DFT results

compound, symmetry, case, method, electronic density of states near the Fermi level (within about 0.4 eV) [states/eV per atom]
Mg5Ni intermetallic, #189, "Ca-for-Mg substitution (next to 10 Mg and 2 Ni), 1 in every 30 substituted", vdW-DF, 0.444
PtNiCu2Al6 intermetallic, #8, "Mn-for-Pt substitution, 1 in every 4 substituted", DFT-PBEsol, 0.258